Be–Br pair (neutral atoms, isolated), energetically lowest electronic state obtained by scalar-relativistic r2SCAN => energy of the highest occupied orbital at an internuclear distance of 0.8 Å -3.00 eV, energy of the highest occupied orbital at an internuclear distance of 0.9 Å -3.68 eV, energy of the highest occupied orbital at an internuclear distance of 1 Å -4.16 eV, energy of the highest occupied orbital at an internuclear distance of 1.1 Å -4.37 eV, energy of the highest occupied orbital at an internuclear distance of 1.2 Å -4.47 eV, energy of the highest occupied orbital at an internuclear distance of 1.3 Å -4.55 eV
Co–Tl pair (neutral atoms, isolated), energetically lowest electronic state obtained by scalar-relativistic r2SCAN => energy of the highest occupied orbital at an internuclear distance of 2.4 Å -4.26 eV
an isolated pair of neutral C and Sc atoms, lowest electronic state found by scalar-relativistic r2SCAN => energy of the highest occupied orbital at an internuclear distance of 0.8 Å -2.70 eV, energy of the highest occupied orbital at an internuclear distance of 0.9 Å -2.32 eV, energy of the highest occupied orbital at an internuclear distance of 1 Å -2.59 eV, energy of the highest occupied orbital at an internuclear distance of 1.1 Å -3.05 eV, energy of the highest occupied orbital at an internuclear distance of 1.2 Å -3.35 eV, energy of the highest occupied orbital at an internuclear distance of 1.3 Å -3.49 eV
Li–Cs pair (neutral atoms, isolated), energetically lowest electronic state obtained by scalar-relativistic r2SCAN => energy of the highest occupied orbital at an internuclear distance of 1.4 Å -2.28 eV, energy of the highest occupied orbital at an internuclear distance of 1.5 Å -2.27 eV, energy of the highest occupied orbital at an internuclear distance of 1.6 Å -2.27 eV, energy of the highest occupied orbital at an internuclear distance of 1.8 Å -2.26 eV, energy of the highest occupied orbital at an internuclear distance of 2 Å -2.22 eV, energy of the highest occupied orbital at an internuclear distance of 2.2 Å -2.91 eV
Kr–Xe pair (neutral atoms, isolated), energetically lowest electronic state obtained by scalar-relativistic r2SCAN => energy of the highest occupied orbital at an internuclear distance of 0.7 Å -3.72 eV, energy of the highest occupied orbital at an internuclear distance of 0.8 Å -3.14 eV, energy of the highest occupied orbital at an internuclear distance of 0.9 Å -2.78 eV, energy of the highest occupied orbital at an internuclear distance of 1 Å -2.39 eV, energy of the highest occupied orbital at an internuclear distance of 1.1 Å -1.99 eV, energy of the highest occupied orbital at an internuclear distance of 1.2 Å -2.63 eV
Ne–Ca pair (neutral atoms, isolated), energetically lowest electronic state obtained by scalar-relativistic r2SCAN => energy of the highest occupied orbital at an internuclear distance of 0.125 Å -4.29 eV, energy of the highest occupied orbital at an internuclear distance of 0.15 Å -4.58 eV, energy of the highest occupied orbital at an internuclear distance of 0.2 Å -4.86 eV, energy of the highest occupied orbital at an internuclear distance of 0.25 Å -4.96 eV, energy of the highest occupied orbital at an internuclear distance of 0.3 Å -4.39 eV, energy of the highest occupied orbital at an internuclear distance of 0.35 Å -2.72 eV
Cl–Cd pair (neutral atoms, isolated), energetically lowest electronic state obtained by scalar-relativistic r2SCAN (remark: the basis may hold a barely bound electron too tightly) => energy of the highest occupied orbital at an internuclear distance of 0.45 Å -0.54 eV
H–He pair (neutral atoms, isolated), energetically lowest electronic state obtained by scalar-relativistic r2SCAN => energy of the highest occupied orbital at an internuclear distance of 0.05 Å -3.24 eV, energy of the highest occupied orbital at an internuclear distance of 0.07 Å -3.23 eV, energy of the highest occupied orbital at an internuclear distance of 0.1 Å -3.20 eV, energy of the highest occupied orbital at an internuclear distance of 0.125 Å -3.17 eV, energy of the highest occupied orbital at an internuclear distance of 0.15 Å -3.15 eV, energy of the highest occupied orbital at an internuclear distance of 0.2 Å -3.10 eV
N–Br pair (neutral atoms, isolated), energetically lowest electronic state obtained by scalar-relativistic r2SCAN => energy of the highest occupied orbital at an internuclear distance of 0.4 Å -3.40 eV, energy of the highest occupied orbital at an internuclear distance of 0.45 Å -3.61 eV, energy of the highest occupied orbital at an internuclear distance of 0.5 Å -2.92 eV, energy of the highest occupied orbital at an internuclear distance of 0.6 Å -3.37 eV, energy of the highest occupied orbital at an internuclear distance of 0.7 Å -3.88 eV, energy of the highest occupied orbital at an internuclear distance of 0.8 Å -4.34 eV
H–Cu pair (neutral atoms, isolated), energetically lowest electronic state obtained by scalar-relativistic r2SCAN => energy of the highest occupied orbital at an internuclear distance of 1.2 Å -5.69 eV
K–Mn pair (neutral atoms, isolated), energetically lowest electronic state obtained by scalar-relativistic r2SCAN => energy of the highest occupied orbital at an internuclear distance of 3 Å -2.28 eV, energy of the highest occupied orbital at an internuclear distance of 3.25 Å -2.60 eV
Mn–Y pair (neutral atoms, isolated), energetically lowest electronic state obtained by scalar-relativistic r2SCAN => energy of the highest occupied orbital at an internuclear distance of 0.6 Å -3.10 eV, energy of the highest occupied orbital at an internuclear distance of 0.7 Å -2.81 eV, energy of the highest occupied orbital at an internuclear distance of 0.8 Å -2.77 eV, energy of the highest occupied orbital at an internuclear distance of 0.9 Å -4.45 eV, energy of the highest occupied orbital at an internuclear distance of 1 Å -5.47 eV, energy of the highest occupied orbital at an internuclear distance of 1.1 Å -4.13 eV
As–Ir pair (neutral atoms, isolated), energetically lowest electronic state obtained by scalar-relativistic r2SCAN => energy of the highest occupied orbital at an internuclear distance of 1.4 Å -5.35 eV, energy of the highest occupied orbital at an internuclear distance of 1.5 Å -5.47 eV, energy of the highest occupied orbital at an internuclear distance of 1.6 Å -5.43 eV, energy of the highest occupied orbital at an internuclear distance of 1.8 Å -5.12 eV, energy of the highest occupied orbital at an internuclear distance of 2 Å -4.97 eV
Lu–Os pair (neutral atoms, isolated), energetically lowest electronic state obtained by scalar-relativistic r2SCAN => energy of the highest occupied orbital at an internuclear distance of 1 Å -2.70 eV, energy of the highest occupied orbital at an internuclear distance of 1.1 Å -2.76 eV, energy of the highest occupied orbital at an internuclear distance of 1.2 Å -2.84 eV, energy of the highest occupied orbital at an internuclear distance of 1.3 Å -2.99 eV, energy of the highest occupied orbital at an internuclear distance of 1.4 Å -3.23 eV, energy of the highest occupied orbital at an internuclear distance of 1.5 Å -3.54 eV
Mg–Cs pair (neutral atoms, isolated), energetically lowest electronic state obtained by scalar-relativistic r2SCAN => energy of the highest occupied orbital at an internuclear distance of 3 Å -1.81 eV, energy of the highest occupied orbital at an internuclear distance of 3.25 Å -2.24 eV, energy of the highest occupied orbital at an internuclear distance of 3.5 Å -2.27 eV, energy of the highest occupied orbital at an internuclear distance of 3.75 Å -2.30 eV
an isolated pair of neutral Ne and Lu atoms, lowest electronic state found by scalar-relativistic r2SCAN => energy of the highest occupied orbital at an internuclear distance of 1.2 Å -2.41 eV, energy of the highest occupied orbital at an internuclear distance of 1.3 Å -2.28 eV, energy of the highest occupied orbital at an internuclear distance of 1.4 Å -2.24 eV, energy of the highest occupied orbital at an internuclear distance of 1.5 Å -2.25 eV, energy of the highest occupied orbital at an internuclear distance of 1.6 Å -2.28 eV, energy of the highest occupied orbital at an internuclear distance of 1.8 Å -2.36 eV